Crystal  Space group  System  Theory  Remark  Result
Cu$_{3}$Pt$_{2}$  P4$_{2}$/m  (001) slab, 7.6 Å thick  DFT (r2SCAN)  -  workfunction 5.19 eV
MgZn2Se2Te  P3m1  neutral Te vacancy (next to 4 Zn), 48-atom cell, from the pure elements  hybrid DFT (HSE06)  -  E$_{form}$ 3.13 eV
VMgI$_{4}$  P2/m  nanosheet, layer count 1  r²SCAN+D3(BJ)  -  E$_{vac}$ − E$_{VBM}$ 5.34 eV
La3Pt2  R-3  neutral La vacancy (5-fold site), 30-atom cell, La-rich  BEEF-vdW  doubtful: it includes the strain energy of another functional's geometry  E$_{form}$ 0.82 eV
Rh$_{3}$Nb$_{13}$  Amm2  substitutional Au on the Rh site (next to 12 Nb and 2 Rh), substituted fraction x = 1/6  BLYP  doubtful: it includes the strain energy of another functional's geometry  substitutional energy 0.87 eV
GST124  R3m  substitutional Ti on the Sb site (site 1 of 2), substituted fraction x = 1/8  LDA (VWN)  -  net μ$_{spin}$ per cell 1 μB; highest spin moment of any atom 0.790 μB
Cs$_{2}$SeS$_{2}$  Cmc2$_{1}$  -  HSEsol  -  theoretical bandgap energy 2.12 eV
TlSr  Pm$\bar{3}$m  -  PBEsol+D3(BJ)  -  density of states N(E) averaged over approximately E$_{F}$ ± 0.2 eV 0.578 states/eV per atom; Fermi velocity averaged over the Fermi surface 7.820 10⁵ m/s
W$_{2}$O$_{3}$I$_{2}$Br$_{2}$  P1  -  hybrid DFT (HSE06)  doubtful: it includes the strain energy of another functional's geometry  mixing energy relative to W$_{2}$O$_{3}$I$_{4}$ and W$_{2}$O$_{3}$Br$_{4}$ in the C2/m structure -3.045 meV atom⁻¹
Mg$_{2}$Ca$_{6}$N  Fm$\bar{3}$m  (111) slab, 5.9 Å thick  PET-OMat-S (machine-learned potential)  -  surface energy 0.40 J m-2
AlNb$_{2}$Ta  P4/mmm  substitutional Mn on the Ta site, substituted fraction x = 1/8  PET-OMat-S (machine-learned potential)  -  substitutional energy 0.59 eV
Zr2NiCu3Si4  P-4m2  -  PBEsol+DMFT  -  long-time d-shell moment in the paramagnet (maximum over sites) 0.028 μB; largest instantaneous d-shell moment m$_{inst}$ 0.944 μB
AuPd$_{2}$Fe  P4/mmm  (110) slab, 5.9 Å thick  BLYP  -  workfunction 4.41 eV
BiBa$_{2}$Sb$_{3}$O$_{8}$  Cm  -  r²SCAN+D3(BJ)  -  enthalpy of formation -2.02 eV atom⁻¹
AlAg$_{2}$Ba  P6$_{3}$/mmc  substitutional In on the Ag site, substituted fraction x = 1/16  hybrid DFT (HSE06)  -  density of states N(E) averaged over approximately E$_{F}$ ± 0.4 eV 0.465 states/eV per atom
ZnNi$_{4}$Ca$_{2}$P$_{3}$  P$\bar{4}$m2  neutral antisite P on the Ni sublattice (site 1 of 3), 30-atom supercell, elemental reference states  DFT-PBEsol  -  E$_{form}$ 1.71 eV
Zn$_{4}$Ag  C2/m  -  PET-MAD-S 1.6 (machine-learned potential)  -  enthalpy of formation -0.01 eV atom⁻¹
quadruple perovskite Mn$_{4}$Cu$_{3}$CaO$_{12}$  Im$\bar{3}$  -  r²SCAN+rVV10  -  highest spin moment of any atom 2.690 μB
Cs$_{2}$N$_{3}$Cl  P4/mbm  -  DFT-PBEsol  -  enthalpy of formation -0.83 eV atom⁻¹
NaHf2ZrO6  Cm  -  GAM  -  density of states N(E) averaged over approximately E$_{F}$ ± 0.4 eV 0.287 states/eV per atom
Sc$_{2}$Y$_{2}$La  -  (101)-oriented film, thickness: approx. 12 Å, indexing: ordered cell, substitution: Hf for outermost Sc  hybrid DFT (HSE06)  -  theoretical bandgap energy 0.00 eV
ZrZn$_{2}$F$_{8}$  C2/m  (001) slab, 12.8 Å thick  WC  -  E$_{vac}$ − E$_{VBM}$ 8.24 eV
TaWRu6  P4/mmm  neutral W-on-Ru antisite (next to 8 Ru, 2 Ta and 2 W), 32-atom cell  HSE12  -  density of states N(E) averaged over approximately E$_{F}$ ± 0.4 eV 0.725 states/eV per atom
hexagonal Laves phase Os$_{2}$Gd  -  (10$\bar{1}$0) slab, 4.6 Å thick  DFT (r2SCAN)  -  magnetization M 2.63 Bohr magnetons per atom